Calculated properties

When the reaction O-H* + O-Ta(NMe2)4* → (O)2Ta(NMe2)3* + HNMe2 (later ligand exchange; following O-H* + Ta(NMe2)5 → O-Ta(NMe2)4* + HNMe2; the grafted Ta is bonded to two O of the surface) on OH-terminated amorphous InGaZnO4 (6.9 OH/nm²) (1.16 nm² surface cell) is calculated with transition-state theory on ωB97M-V//r2SCAN+rVV10 (remark: r2SCAN+rVV10 missed its lab check on barriers; a higher saddle may lie on the way; one patch of a glass that a learned potential made; the products lie above the transition state), the log10 of the rate constant of crossing the barrier in s⁻¹ (100 °C) is -2.5, the log10 of the rate constant of crossing the barrier in s⁻¹ (200 °C) is 0.6, the log10 of the rate constant of crossing the barrier in s⁻¹ (300 °C) is 2.6 and the log10 of the rate constant of crossing the barrier in s⁻¹ (400 °C) is 4.0.